Task: estimate the r²SCAN+rVV10 result for TlGa13Te20 (R3).
Answer: heat of formation -0.34 eV per atom

Q: What does Boltzmann equation in PET-MAD, on a structure that the potential relaxed and DFT didn't give for HgCdZn2Te4 (No. 121) (temperature: 300)?
A: The average lattice thermal conductivity at 300 K from the Boltzmann transport equation with a machine-learned potential is 2.42 W m⁻¹ K⁻¹, the lattice thermal conductivity along the most conductive direction at 300 K from the Boltzmann transport equation with a machine-learned potential is 2.67 W m⁻¹ K⁻¹, the min. principal κL (300 K, BTE, MLIP) is 1.91 W m⁻¹ K⁻¹, the MLIP-based Boltzmann-transport lattice thermal conductivity anisotropy (highest/lowest direction) at 300 K is 1.39, the direction-averaged LTC in the isotopically pure limit at 300 K (MLP-based phonon BTE) is 2.44 W m⁻¹ K⁻¹ and the average phonon linewidth-to-frequency ratio at 300 K from the Boltzmann transport equation with a machine-learned interatomic potential is 1.95 %.

Task: estimate the PBEsol result for Ir4BeSi2 (No. 62).
Answer: calculated Eg 0.00 eV

Task: estimate the G0W0@r²SCAN result for In2Sn2Sb3 (R-3m) (start: r²SCAN).
Answer: excited-electron lifetime at 2 eV from one-shot GW 11.0 fs, mean free path for inelastic scattering of 2 eV electrons at the G0W0 level 11.8 nm, hot-hole lifetime at 2 eV (G0W0) 6.3 fs, hot-hole inelastic mean free path λh at 2 eV from one-shot GW 5.6 nm and mean free path for inelastic scattering of 5 eV electrons at the G0W0 level 3.1 nm

Q: What does r2SCAN give for Ni3Ge2 (No. 62)?
A: The average volume per atom is 12.5 Å3/atom.

Q: What does r2SCAN give for the (001) surface of Cr2AlGe3 (C2)?
A: The surface energy γ is 0.94 J m⁻².

Task: estimate the r2SCAN result for Re2OsIr (No. 187).
Answer: TD-DFT reflectivity R at λ = 58.4 nm 44.9 %, TD-DFT reflectivity R at λ = 30.4 nm 0.96 %, absorption length at 58.4 nm (TDDFT) 3.6 nm and absorption length at 30.4 nm (TDDFT) 22.3 nm

Task: estimate the G0W0@r²SCAN result for Bi2In2Te5 (No. 164).
Answer: excited-electron lifetime at 2 eV from one-shot GW 6.1 fs, mean free path for inelastic scattering of 2 eV electrons at the G0W0 level 2.4 nm, mean free path for inelastic scattering of 5 eV electrons at the G0W0 level 1.3 nm, hot-hole lifetime at 2 eV (G0W0) 8.8 fs and hot-hole inelastic mean free path λh at 2 eV from one-shot GW 4.4 nm